Calculated properties

wurtzite ZnS [P63mc, No. 186], from an initial WZ structure
functional: PBE
remark: doubtful: it includes the strain energy of another functional's geometry
relative energy E_rel vs. the P63mc (form 1) polymorph: 2.41 meV per atom